Computed values

According to the study of a defect (r2SCAN+rVV10, against HSE06's band edges), the Gaᵢ defect in Pb₂SbI (R-3m, No. 166) has a defect's formation energy in mid-gap, under the growth that favours it of 1.92 eV and an interstitial's formation energy in mid-gap, from its element of 1.73 eV.
According to r2SCANh, Mg₁₅ZnGe₈Si₈N₃₂ (P1, No. 1) has a computed band gap of 3.86 eV.
According to DFT-r2SCAN, RhZr7Ge8O32 (I-4) has a computed band gap of 0.69 eV.
At the DFT-r2SCAN level, BeSiP₂ (I-42d, No. 122) shows a density of 2.46 g/cm³, an energy above competing phases of -153 meV/atom and a cohesive energy of 4.27 eV/atom.
According to DFT-r2SCAN, the Hf₅N₂ (510) surface (C2/c, No. 15) (remark: on (510)) has a barrier to splitting gaseous H2O in r2SCAN of 0.00 eV.
At the DFT-r2SCAN level, Ru₃Rh₇ (C2/m, No. 12) shows a net magnetic moment of 0.00 μB/atom.
At the DFT-PBEsol level, YbTh31 (Pm-3m) shows a density of 12.62 g/cm³, an energy above competing phases of 16 meV/atom and a states at Fermi level of 1.31 per eV per atom.
At the an optimally tuned hybrid with spin-orbit coupling level, CuAlSiSe₄ (I-4, No. 82) shows a computed band gap of 3.71 eV.
According to DFT-r2SCAN, AcGaN (P4/nmm, No. 129) has a computed band gap of 0.00 eV.
At the DFT-r2SCAN level, Sr₂Mg₂P₃ (C2/m, No. 12) shows a volume of 24.0 Å³/atom.
At the DFT-r2SCAN level, Fe₄₇GaGe₁₆ (I4/mmm, No. 139) shows a volume of 12.4 Å³/atom.
At the DFT-r2SCAN level, the PtIn (40-1) surface (C2/m, No. 12) shows a surface energy of 1.15 J/m2.
At the DFT-r2SCAN level, Sc4TcGa (F-43m) shows a mean surface energy of the equilibrium shape of 1.43 J/m², a flatness of the equilibrium shape of 1, an elongation of the equilibrium shape of 1, a sphericity of the equilibrium shape of 0.98 and a formation energy of a 5 nm particle of -0.107 eV per atom.
At the DFT-r2SCAN level, the (20-25) surface of ZnMoN2 (P63mc) shows a surface energy of 2.30 J/m2.
According to DFT-HSE06, ScInSe3 (Fddd) has a computed least direct gap of 1.68 eV and a computed band gap with spin-orbit coupling of 1.37 eV.
According to DFT-r2SCAN, ZrTiC (C2/m, No. 12) has a surface energy of the lowest termination of the easiest face at the C-rich limit of 1.73 J/m² and a work function of the lowest termination of the easiest face at the C-rich limit of 4.45 eV.